monoclinic aluminum tantalate (AlTaO<sub>4</sub>) in C2/m by G0W0 with the Bethe-Salpeter equation (from r2SCAN) => energy of the lowest-lying direct excitonic state at the G₀W₀+BSE level 5.70 eV, calculated exciton binding energy E<sub>b</sub> accounted for in the optical band gap 1.35 eV